HSE06 on r2SCAN geometries predicts that a Ga atom (bonded to 4 O; 2.63 Å from the defect) at interstitial H (charge -1; as a hydroxyl; nearest metals Ga at 2.6 Å, Ga at 2.6 Å, In at 2.8 Å, Ga at 3.1 Å and Ga at 3.1 Å) in amorphous In-Ga oxide (In:Ga = 1:5) (remark: such values missed their lab check; a learned potential made the glass; metals trap two of the electrons, and in HSE06 such forms are almost never as stable as charge +1) has a nuclear quadrupole coupling constant C_Q of ⁷¹Ga of -15.3 MHz.
HSE06 on r2SCAN geometries gives a Ga atom (bonded to 4 O; 3.97 Å from the defect) at interstitial H (charge -1; as H on metal; nearest metals Zn at 1.6 Å, Zn at 1.7 Å, Ga at 2.5 Å, Ga at 2.8 Å and In at 3.5 Å) in InGaZnO₄ (amorphous) (remark: such values missed their lab check; a learned potential made the glass; usually not the lowest form at this charge; includes a lasting rearrangement of the glass) a nuclear quadrupole coupling constant C_Q of ⁷¹Ga of 14.8 MHz.
r2SCAN with semicore states gives a Ga atom (bonded to 5 O at 1.88 to 2.12 Å) in amorphous In-Ga-Zn oxide (In:Ga:Zn = 2:1:1) (defect-free, quenched sample 1) (remark: such values missed their lab check; a learned potential made the glass) a nuclear quadrupole coupling constant C_Q of ⁷¹Ga of -28.6 MHz.
LAK on r2SCAN geometries gives a Ga atom (bonded to 3 O and 1 H; to 4 O without the defect; 1.73 Å from the defect) at an O vacancy holding one H (charge +1; as H on metal; the missing O was bonded to 3 Ga; nearest metals Ga at 1.7 Å, Ga at 2.0 Å, Ga at 2.7 Å, Zn at 3.2 Å and Zn at 3.2 Å) in amorphous Ga-Zn oxide (Ga:Zn = 1:1) (remark: such values missed their lab check; a learned potential made the glass) a nuclear quadrupole coupling constant C_Q of ⁷¹Ga of 24.8 MHz.